Calculated properties

At the HSE06 on r2SCAN+rVV10 geometries level, a freestanding (112)-oriented tetragonal ZrO2 (P42/nmc) thin film with a thickness of 8 cation layers (hkl in the 3.6 × 3.6 × 5.2 Å cell setting, O → 2 F substitution at a coverage of 1 per 37 Å² on each surface) (remark: not checked against measurements) shows a relative energy of the parent bulk polymorph, referenced to bulk monoclinic P21/c of 95.3 meV per cation.
According to LDA on r2SCAN+rVV10 geometries, a free-standing (110) film of 2 cation layers cut from tetragonal (P42/nmc) HfO2 (indexed on a 3.6 × 3.6 × 5.2 Å cell, with 2 × (O replaced by 2 F) on each face per 26 Å² cell) (remark: not checked against measurements) has a relative energy of the parent bulk polymorph, referenced to bulk monoclinic P21/c of 114.6 meV per cation.
According to PBEsol on r2SCAN+rVV10 geometries, a free-standing (001) film of 6 cation layers cut from polar orthorhombic (Pca21) Hf0.5Zr0.5O2 (polar axis c, Hf and Zr in alternate planes, with 2 HF taken up on each face per 26 Å² cell, faces named by its polarization as cut) (remark: not checked against measurements) has a relative energy of the parent bulk polymorph, referenced to bulk monoclinic P21/c of 55.8 meV per cation.